Computed values

Within transition-state theory on r²SCAN-D4//PBE0-D3(BJ), the gas-phase reaction Ga(hfac)3 + H2O → Ga(OH)(hfac)2 + Hhfac (hfac: hexafluoroacetylacetonato) (remark: not checked against measurements; the saddle lies below the separated products; the barrier from the reactants' complex may be much higher) is found to have a log10 of the reaction frequency per molecule (s⁻¹) in 100 Pa of co-reactant at 200 °C of -5.4, a log10 of the reaction frequency per molecule (s⁻¹) in 100 Pa of co-reactant at 300 °C of -4.1 and a log10 of the reaction frequency per molecule (s⁻¹) in 100 Pa of co-reactant at 400 °C of -3.2.

the gas-phase reaction InMe2(OiPr) + H2O → InMe2(OH) + iPrOH was studied in transition-state theory on ωB97M(2)//PBE0-D3(BJ) (remark: not checked against measurements; the saddle lies below the separated products; the reactants first form a complex; the barrier from the reactants' complex may be much higher), where its log10 of the reaction frequency per molecule (s⁻¹) in 100 Pa of co-reactant at 300 °C equals 6.6 and its log10 of the reaction frequency per molecule (s⁻¹) in 100 Pa of co-reactant at 400 °C equals 5.9.

the gas-phase reaction SiH2(NEt2)2 + HF → SiHF(NEt2)2 + H2 was studied in transition-state theory on PBE0-D3(BJ) (remark: not checked against measurements; the barrier from the reactants' complex may be much higher), where its log10 of the reaction frequency per molecule (s⁻¹) in 100 Pa of co-reactant at 200 °C equals -8.3, its log10 of the reaction frequency per molecule (s⁻¹) in 100 Pa of co-reactant at 300 °C equals -6.5 and its log10 of the reaction frequency per molecule (s⁻¹) in 100 Pa of co-reactant at 400 °C equals -5.3.

the gas-phase reaction ZnEt2 + HF → ZnEtF + C2H6 was studied in transition-state theory on ωB97M(2)//PBE0-D3(BJ) (remark: not checked against measurements; the barrier from the reactants' complex may be much higher), where its log10 of the reaction frequency per molecule (s⁻¹) in 100 Pa of co-reactant at 200 °C equals -1.1, its log10 of the reaction frequency per molecule (s⁻¹) in 100 Pa of co-reactant at 300 °C equals -0.4 and its log10 of the reaction frequency per molecule (s⁻¹) in 100 Pa of co-reactant at 400 °C equals 0.1.

Within transition-state theory on PBE0-D3(BJ)//ωB97M-V, the gas-phase reaction RhF3 + SiH4 → RhHF2 + SiH3F (remark: not checked against measurements; the reactants first form a complex; oxidative addition wasn't searched; at the collision or kT/h limit) is found to have a log10 of the reaction frequency per molecule (s⁻¹) in 100 Pa of co-reactant at 400 °C of 6.8.

the gas-phase reaction Sc(MeCp)3 + H2O → Sc(MeCp)2(OH) + MeCpH was studied in transition-state theory on PBE0-D3(BJ) (remark: not checked against measurements; the reactants first form a complex; the barrier from the reactants' complex may be much higher), where its log10 of the reaction frequency per molecule (s⁻¹) in 100 Pa of co-reactant at 200 °C equals 5.2, its log10 of the reaction frequency per molecule (s⁻¹) in 100 Pa of co-reactant at 300 °C equals 4.7 and its log10 of the reaction frequency per molecule (s⁻¹) in 100 Pa of co-reactant at 400 °C equals 4.4.

Within transition-state theory on r²SCAN-D4//PBE0-D3(BJ), the gas-phase reaction TiI4 + H2 → TiHI3 + HI (remark: not checked against measurements; the saddle lies below the separated products) is found to have a log10 of the reaction frequency per molecule (s⁻¹) in 100 Pa of co-reactant at 200 °C of -13.3, a log10 of the reaction frequency per molecule (s⁻¹) in 100 Pa of co-reactant at 300 °C of -10.1 and a log10 of the reaction frequency per molecule (s⁻¹) in 100 Pa of co-reactant at 400 °C of -7.9.

the gas-phase reaction ZrCp2Cl2 + H2O → ZrCpCl2(OH) + CpH was studied in transition-state theory on ωB97M(2)//PBE0-D3(BJ) (remark: not checked against measurements; the barrier from the reactants' complex may be much higher), where its log10 of the reaction frequency per molecule (s⁻¹) in 100 Pa of co-reactant at 200 °C equals -8.9, its log10 of the reaction frequency per molecule (s⁻¹) in 100 Pa of co-reactant at 300 °C equals -6.9 and its log10 of the reaction frequency per molecule (s⁻¹) in 100 Pa of co-reactant at 400 °C equals -5.4.

Within transition-state theory on ωB97M-V//PBE0-D3(BJ), the gas-phase reaction SbF3 + H2O → SbF2(OH) + HF (remark: not checked against measurements; the saddle lies below the separated products; the barrier from the reactants' complex may be much higher) is found to have a log10 of the reaction frequency per molecule (s⁻¹) in 100 Pa of co-reactant at 200 °C of -0.5, a log10 of the reaction frequency per molecule (s⁻¹) in 100 Pa of co-reactant at 300 °C of 0.1 and a log10 of the reaction frequency per molecule (s⁻¹) in 100 Pa of co-reactant at 400 °C of 0.5.

Within transition-state theory on ωB97M-V//PBE0-D3(BJ), the gas-phase reaction SeI2 + H2O → SeI(OH) + HI (remark: not checked against measurements; the barrier from the reactants' complex may be much higher) is found to have a log10 of the reaction frequency per molecule (s⁻¹) in 100 Pa of co-reactant at 200 °C of -11.7, a log10 of the reaction frequency per molecule (s⁻¹) in 100 Pa of co-reactant at 300 °C of -9.2 and a log10 of the reaction frequency per molecule (s⁻¹) in 100 Pa of co-reactant at 400 °C of -7.4.

Within transition-state theory on r²SCAN-D4//PBE0-D3(BJ), the gas-phase reaction SiH3(NMe2) + NH3 → SiH2(NH2)(NMe2) + H2 (remark: not checked against measurements; the barrier from the reactants' complex may be much higher) is found to have a log10 of the reaction frequency per molecule (s⁻¹) in 100 Pa of co-reactant at 200 °C of -12.5, a log10 of the reaction frequency per molecule (s⁻¹) in 100 Pa of co-reactant at 300 °C of -10.0 and a log10 of the reaction frequency per molecule (s⁻¹) in 100 Pa of co-reactant at 400 °C of -8.2.

the gas-phase reaction HfCp2Cl2 + HF → HfCp2FCl + HCl was studied in transition-state theory on PBE0-D3(BJ) (remark: not checked against measurements; the barrier from the reactants' complex may be much higher), where its log10 of the reaction frequency per molecule (s⁻¹) in 100 Pa of co-reactant at 200 °C equals -0.2, its log10 of the reaction frequency per molecule (s⁻¹) in 100 Pa of co-reactant at 300 °C equals 0.2 and its log10 of the reaction frequency per molecule (s⁻¹) in 100 Pa of co-reactant at 400 °C equals 0.5.